Within RPBE ΔSCF on r2SCAN+rVV10 geometries, an N atom (bonded to C and Mo) of intact adsorbed Mo(NtBu)2(NMe2)2 on Ru(0001)-p(2×2)-O (θ = 1/4, hcp sites) (surface coverage 0.57 nm⁻²) (remark: not checked against measurements) is found to have a core-level N 1s binding-energy shift (relative to N bonded to C and Mo in gaseous Mo(NtBu)2(NMe2)2, after adding the adsorbate-free surface's work function) of 0.18 eV. Within HSE06 ΔSCF on r2SCAN+rVV10 geometries, a surface Hf atom (bonded to 6 O, and to O of the adsorbate; 1.6 Å below the adsorbate-free surface's top heavy atom) beside the adsorbed product of the step O-Sn(NMe2)3* + H2O → O-Sn(NMe2)2(OH)* + HNMe2 (earlier: Sn(NMe2)4 binds at O-H and loses NMe2 as HNMe2) on hydroxylated monoclinic HfO2(-111), with 2.3 terminal OH and 2.3 bridging OH per nm² (coverage 0.76 per nm²) (remark: its lab check passed, but had no case like this; the product may have lower forms; less sure for a transition metal in a compound) is found to have a XPS chemical shift of Hf 4f7/2 from the substrate component of 0.21 eV.